DFT results

1. KAu3GeS4 (C2/c): r2SCAN meta-GGA density 5.75 g cm⁻³, energy of cohesion 3.47 eV atom⁻¹
2. Ba4CuN3 (P-6m2): r2SCAN meta-GGA maximum atomic magnetic moment μ_max 0.23 μ_B, spontaneous magnetization 0.00 T, Fermi-level spin polarization magnitude 0.00 %, energy advantage of parallel spin alignment over the best alternative arrangement -5 meV per magnetic atom
3. Cs6MgGe8 (Pnnm): HSE06 hybrid DFT theoretical band gap Eg 1.73 eV
4. Ru3Au5 (Cmcm): r2SCAN meta-GGA density 16.69 g cm⁻³, energy relative to competing phases 37 meV/atom, energy of cohesion 4.46 eV atom⁻¹, total density of states (TDOS) at EF 0.49 per eV per atom